Calculated properties

[r2SCAN meta-GGA] Zn at the Rh(111)/TaN(0001) coincidence interface with N-terminated WC-type TaN, areal solute density 1/1.00 nm⁻², commensurate 16:13 surface cells, θ = 13.9°, ε(TaN) = 1.5%, 1.5% (remark: not checked against measurements; an idealized interface, with no sites tried inside the TaN): min E_seg vs. substitutional solute in bulk Rh (E_seg < 0: segregation favored) = -0.45 eV
[r2SCAN meta-GGA] In segregated at the Σ3 (112)[1-10] symmetric tilt grain boundary in fcc Rh, one solute per 0.71 nm² of GB, occupying the Rh site that is most compressed (remark: this method missed its lab check): energy change on moving the solute from a substitutional site in bulk Rh to the segregation site = 0.15 eV
[GGA-PBEsol] Mg at the Rh(111)‖3C-SiC(111) coincidence interface, SiC being Si-terminated, areal solute density 1/0.75 nm⁻², commensurate 4:3 surface cells, θ = 30°, ε(SiC) = 0.7%, 0.7% (remark: not checked against measurements; an idealized interface, with no sites tried inside the SiC): min E_seg vs. substitutional solute in bulk Rh (E_seg < 0: segregation favored) = -0.31 eV